DFT results

crystal & space group & case & functional & result \\
\hline
Co5 Ge1 Mn6 & Cmmm & (010) surface plane & r²SCAN & surface energy γ 2.00 J m⁻² \\
B4 Be1 Ho1 & Cmmm & - & phonons alone in r2SCAN, at 300 K & electron mean free path λ at room temperature (r2SCAN) 18.0 nm \\
Mg3TiNi8Ge4 & Pm-3m & - & r²SCAN & theoretical density 7.34 g/cm^3; signed distance to the hull of all other phases (positive above) 115 meV atom⁻¹; atomization energy per atom 4.22 eV atom⁻¹; N(E$_{F}$) 0.56 per eV per atom \\
La2O2(O2) & P-1 & - & r2SCAN+rVV10 & atomic volume 17.9 Å³/atom \\
HgTaS2 & P63/mmc & wavelength: 633, thickness: 10 & r2SCAN, from the optical spectrum & Drude plasma energy ħω_p 3.10 eV \\
AlTi4N3 & P63/mmc & (10-10) surface & PBEsol & surface energy γ 2.01 J m⁻² \\
Cs1 Fe4 Te4 & Cmmm & - & r²SCAN & incompressibility 18 GPa \\
Nb1 Si1 Zn1 & Cmcm & - & r²SCAN & total magnetic moment per atom 0.00 μB/atom \\
SrLaTiN3 & C2/c & - & r²SCAN & atomic volume 16.6 Å³/atom \\
PbSnS2 & P21/c & - & r2SCAN+rVV10 & total magnetic moment per atom 0.00 μB/atom \\
As1 Cu4 Ir1 Pd2 Pt1 & Amm2 & - & r2SCAN+rVV10 & theoretical density 12.50 g/cm^3; signed distance to the hull of all other phases (positive above) 128 meV atom⁻¹; atomization energy per atom 4.78 eV atom⁻¹; N(E$_{F}$) 0.34 per eV per atom \\
VO2 & Pbcn & - & r²SCAN & largest atomic magnetic moment 0.87 μ_B; net magnetization 0.40 T; Fermi-level spin polarization magnitude 100 %; min(E$_{non}$-FM) − E$_{FM}$ 24 meV per magnetic atom \\